BaAgScTe3 (space group P21/m), T = 300 K by r2SCAN+rVV10 → lattice thermal conductivity 1.3 W/(m K), isotopically pure lattice thermal conductivity 1.3 W/(m K), lattice thermal conductivity in 100 nm grains 0.99 W/(m K), lattice thermal diffusivity 1.0 mm²/s, isochoric heat capacity 1.30 MJ/(m³ K), heat capacity weighted anharmonic linewidth percent of frequency 3.7
Ca3IrO6 (space group R-3), at 300 K by r2SCAN meta-GGA → lattice thermal conductivity (a) 7.7 W/(m K), lattice thermal conductivity (b) 7.7 W/(m K), lattice thermal conductivity (c) 7.1 W/(m K)
GeSbP (space group Pm), T = 300 K by r2SCAN+rVV10 → lattice thermal conductivity 11 W/(m K), isotopically pure lattice thermal conductivity 11 W/(m K), lattice thermal conductivity in 100 nm grains 5.4 W/(m K), lattice thermal diffusivity 7.2 mm²/s, isochoric heat capacity 1.49 MJ/(m³ K), heat capacity weighted anharmonic linewidth percent of frequency 0.52
FeCrF6 (space group R-3), at 300 K by r2SCAN+U → lattice thermal conductivity 10 W/(m K), isotopically pure lattice thermal conductivity 10 W/(m K), lattice thermal conductivity in 100 nm grains 7.6 W/(m K), lattice thermal diffusivity 3.7 mm²/s, isochoric heat capacity 2.78 MJ/(m³ K), heat capacity weighted anharmonic linewidth percent of frequency 1.8